Simulation summary

RPBE//rev-vdW-DF2 gives the reaction RuO3(OH)* → RuO4* + H* on Ru(0001) (remark: this method puts whole depositions too far uphill) a ΔE_rxn (species adsorbed separately) of -0.01 eV.